Computed values

Formula & Case & Functional & Minimum Au–Au distance within the cluster [Å] & Shortest distance to a surface W atom [Å] & net Bader charge of the cluster [e] & net spin magnetisation of the cluster by Hirshfeld partitioning [Bohr magnetons] & E_adh (vs. isolated cluster at its as-adsorbed geometry, positive if bound) [eV] \\
\hline
a 2-atom Au cluster on W(110), with half a layer of O in threefold hollows (2×1) & lowest heaped or upright form & r²SCAN+rVV10 & 2.50 & 2.70 & -0.53 & 0.0 & 3.16 \\